Calculated properties

crystal, system, theory, remark, "min. d(C–Zr), adsorbate C to surface Zr [Å]", "min. d(Mg–O), adsorbate Mg to surface O [Å]", largest change in magnesium-carbon bond length on adsorption [Å], maximum change in C–C bond length upon adsorption [Å], largest change in carbon-hydrogen bond length on adsorption [Å]
MgCp2 adsorbed on bare monoclinic ZrO2(-111), 0.75 intact molecules per nm², r2SCAN+rVV10, "partly dissociated, with a bond stretched by over 18%", 2.58, 1.99, 1.698, -0.032, 0.012